First-principles data

PET-MAD-S 1.6 (machine-learned potential) run on Sn2CGe (P6_3mc, hexagonal) finished: E_form = 0.63 eV atom⁻¹
MACE-MPA-0 (machine-learned potential) run on ZrAuIn (F-43m) finished: E_form = -0.40 eV atom⁻¹
PBEsol+SOC run on AgMgSn (I4mm) (remark: doubtful: it includes the strain energy of another functional's geometry) finished: E_form = -0.11 eV atom⁻¹
GGA-PBEsol run on TiSrBaSe4 (P2_1/m, monoclinic) finished: E_form = -1.66 eV atom⁻¹